hybrid DFT (HSE06) gives the (100) surface of Fe2Pd8Sb (space group C2/m) (20.0 Å film) a net magnetic moment μ of 0.75 μB per atom.
DFT-PBEsol gives the (110) facet of Bi2Ge2O7 (space group C2/m) (slab thickness = 17.0 Å) an electron affinity (EA) of 4.04 eV.
DFT (r2SCAN) predicts that MnCo4 (space group P-1) has a theoretical bandgap of 0.00 eV.
DFT-PBEsol predicts that Sc5Co4Ga (space group P4/mmm) has a net magnetic moment μ of 0.09 μB per atom.
r²SCAN+SOC gives a neutral Al vacancy (site 1 of 2) in Ag2Al (space group P-62m) (Al-rich limit, 27-atom supercell) (remark: doubtful: it includes the strain energy of another functional's geometry) an energy of formation of 0.36 eV.
hybrid DFT (HSE06) predicts that Ga5BN6 (space group P-62m) (remark: doubtful: it includes the strain energy of another functional's geometry) has a ΔH_mix relative to BN (P-6m2) and GaN (P-6m2) of 127.1 meV/atom.
DFT-PBEsol gives the (110) facet of Ir4Pt5 (space group I4/mmm) (slab thickness = 11.7 Å) a WF of 5.74 eV.
rVV10 gives VSe2H (space group R3m) (remark: without LO-TO splitting) a highest-frequency Γ mode without LO–TO splitting of 1004 1/cm.
AM05 gives neutral Cu on the Sn site in Cu7Sn (space group Fm-3m) (Sn-rich limit, 32-atom supercell) (remark: doubtful: it includes the strain energy of another functional's geometry) an energy of formation of -0.36 eV.
DFT (r2SCAN) gives the (10-10) surface of Sc6AgTe2 (space group P-62m) (13.5 Å film) a γ_surf of 0.96 J/m2.
DFT (r2SCAN) gives NiCu5Al4 (space group Cm) a shortest interatomic distance of 2.318 Å.
DFT-PBEsol predicts that GaAlSSe2 (space group Cc) has a volume per atom of 23.5 Å³/atom.
DFT (r2SCAN) gives the (001) facet of rock salt CeSb (slab thickness = 9.4 Å) a γ_surf of 0.63 J/m2.
HSE06+D3 gives Cu at the In position in β-InSe (space group P6_3/mmc) (1/16 substitution) an a of 4.048 Å, a c lattice constant of 16.79 Å, an average distance from the dopant site to its 4 nearest neighbors of 2.447 Å and a ΔV_atom/V_atom of -1.484 %.
HSE12s+SOC gives Ba2MgF6 (space group I4/mmm) (remark: doubtful) a harmonic average of the effective mass of holes over crystal directions of 2.460 m0.
DFT-PBEsol predicts that ZrTi3Nb2Sb2 (space group I4mm) has an electronic density of states near the Fermi level (within about 0.4 eV) of 0.770 states/eV per atom, a G_VRH of 67.06 GPa, a Young's modulus (Voigt–Reuss–Hill average) of 172.8 GPa, a largest normal-mode wavenumber at the simulation cell's Brillouin-zone center of 248.7 1/cm, a ΔH_mix relative to Ti2NbSb (P4/mmm) and Zr2NbSb (P4/mmm) of 24.84 meV/atom and a polycrystalline Poisson's ratio ν (Hill average) of 0.288.